crystal; method; remark; result
surface reaction CH₃OH(a) → CH₃O(a) + H(a) on the Si termination of HfSi(210) (unit cell axes b < c < a); harmonic transition-state theory on rev-vdW-DF2; this method missed its lab check on barriers; "base-10 logarithm of the forward reaction rate constant in s⁻¹ at 200 °C 8.9; base-10 logarithm of the forward reaction rate constant in s⁻¹ at 300 °C 9.6; base-10 logarithm of the forward reaction rate constant in s⁻¹ at 400 °C 10.1; common logarithm of the rate constant of the back reaction in s⁻¹ per site, at 300 °C and unit coverages 2.7; log10 of the reactive sticking probability at 300 °C 0.0"
elementary step SiI₂OCH(CH₃)₂* → CH₃CH(CH₃)O* + SiI₂* over Si/Ti-terminated C54-TiSi₂(131) with lattice axes ordered a < b < c; RPBE//rev-vdW-DF2; not checked against measurements; ΔEr (each adsorbed species calculated separately) -0.46 eV